K2NaNbSe4 in I-42m by DFT (r2SCAN) (remark: without LO-TO splitting) => highest-frequency Γ mode without LO–TO splitting 307 1/cm
KC2N2I in C2/m by DFT (r2SCAN) => calculated band-gap energy 4.9 eV
MgCd4SeTe4 in Imm2 by DFT-PBEsol => B0 42 GPa
ZrTiZn4 in F-43m by DFT (r2SCAN) => formation energy -0.3 eV per atom
CdZn5S4Se2 in P3m1 by r2SCAN+D3(BJ) (remark: doubtful: it includes the strain energy of another functional's geometry) => formation energy -0.9 eV per atom
GeC (germanium carbide) in R-3m, +3% isotropic strain within the (10-10) plane by GFN1-xTB (tight binding) => ΔE vs. the undeformed cell 22.93 meV/atom, ⟨σ∥⟩ (tension positive) 8.895 GPa
Hf4PdAl in I422 by PET-OMat-S (machine-learned potential) => formation energy -0.3 eV per atom
TiN (titanium(III) nitride) in P-6m2 by DFT-PBEsol => formation energy -1.6 eV per atom [lab value: TiN (NaCl type, Fm-3m): formation enthalpy -336 kJ/mol (298 K)]
TiHfCAs in P63mc, using the TiNbCAs cell parameters by r2SCAN-L => DOS near EF (about ±0.2 eV) 0.583 states/eV per atom
NbWSe4 in Cm by r2SCAN+rVV10 => formation energy -0.7 eV per atom
Rb4MgP2 in R-3m by HSEsol => calculated band-gap energy 1.0 eV
RuO2 (ruthenia) in P42/mnm, +1% [100] uniaxial strain by DFT (r2SCAN) (remark: doubtful: the k-mesh, or the interpolation on it, may be too coarse) => electron-phonon coupling constant λ 0.654
RbBrF in I4/mmm by DFT (r2SCAN) => me* 1.25 mₑ
HfZrPtTe6 in Cm by OFR2 (remark: doubtful: it includes the strain energy of another functional's geometry) => formation energy -0.7 eV per atom
ZrIrCoAl in F-43m by PET-OMat-S (machine-learned potential) => lowest optical-branch frequency at the BZ center (negative for an imaginary mode) 155.7 1/cm
PtCd in P4/nmm by r2SCAN+SOC => formation energy -0.1 eV per atom
Li2TlGaTe4 in I-4 by r2SCAN+D4 => average ε∞ 7.736, n∞ (orientational average) 2.781
RePt3 in I4/mmm by DFT-PBEsol => product of resistivity and electron mean free path, averaged over directions 7.979 10⁻¹⁶ Ω m², ρ0λ within the basal plane 6.596 10⁻¹⁶ Ω m², product of resistivity and electron mean free path along the c direction 13.74 10⁻¹⁶ Ω m², ν_VRH 0.295, polycrystalline longitudinal sound velocity 4.971 km s⁻¹, polycrystalline transverse sound velocity 2.682 km s⁻¹
ordered Ge0.7Si0.3 in R3m, +0.8% isotropic strain within the (11-20) plane by Tersoff (force field) => lowest optical-branch frequency at the BZ center (negative for an imaginary mode) 65.56 1/cm
BaSrMgB2S6 in Cm by DFT (r2SCAN) (remark: doubtful) => hole conductivity effective mass (directional harmonic mean) 0.712 mₑ
Sc2PdRh in P4/mmm by hybrid DFT (HSE06) => B0 132 GPa
ZnYAl4 in P-3m1 by DFT-PBEsol => formation energy -0.2 eV per atom
CuMn2As2O8 in P-1, using the CuZn2As2O8 cell parameters by DFT-PBEsol (remark: without LO-TO splitting) => highest-frequency Γ mode without LO–TO splitting 816 1/cm
Ca2La4Sn2ON in I4/mmm by DFT (r2SCAN) => lowest optical-branch frequency at the BZ center (negative for an imaginary mode) 53.11 1/cm
Au2CdZn3AlGaS8 in P1 by DFT-PBEsol => B0 74 GPa
white tin (elemental tin) by DFT-PBEsol => DOS near EF (about ±0.2 eV) 0.463 states/eV per atom, mean carrier speed at the Fermi energy 12.85 10⁵ m/s, Drude plasma energy ħω_p averaged over directions 9.122 eV, intraband plasma frequency ωp (E ∥ ab) 9.422 eV, ħω_p,c 8.488 eV, product of resistivity and electron mean free path, averaged over directions 8.376 10⁻¹⁶ Ω m²
NbMo3S8 in R3m by HSE06+D3(BJ) (remark: doubtful: the cell and its end members may not have kept one structure) => mixing energy relative to MoS2 and NbS2 in the R3m structure 1.366 meV/atom
wurtzite MgTe in P63mc by DFT (r2SCAN) => calculated band-gap energy 3.2 eV [lab value: band gap 3.49 eV (β, wurtzite, direct)]
SiC (carborundum) in P3m1, +3% strain along the [11-20] axis, no transverse cell relaxation by PBEsol+D3(BJ) => calculated band-gap energy 1.6 eV [lab value: unstrained SiC (4H, P63mc): band gap 3.26 eV (indirect)]
half-Heusler TiPtGe in F-43m, -1% [111] uniaxial strain by WC => calculated band-gap energy 0.8 eV
ZrNbAs2 in P-6m2 by PET-OMat-S (machine-learned potential) => formation energy -0.8 eV per atom
SrTaO3 in P4/mbm by hybrid DFT (HSE06) => calculated band-gap energy 0.0 eV